Computed values

P63/mmc ScAl3C3(0001) on P42/mnm MgF2(110) by r2SCAN+rVV10 => work of separation 1.52 J m-2, shortest interatomic distance across the interface 2.22 Å, dipole-induced potential shift at the interface -2.53 eV
P63/mmc Mg(0001) on P-4m2 AlInP2(112) [zincblende (110)] by r2SCAN+rVV10 with HSE06 band edges (remark: this method failed a lab check: a barrier's change between two metals on one substrate) => Φ_Bn 0.848 eV, Φ_Bp 1.34 eV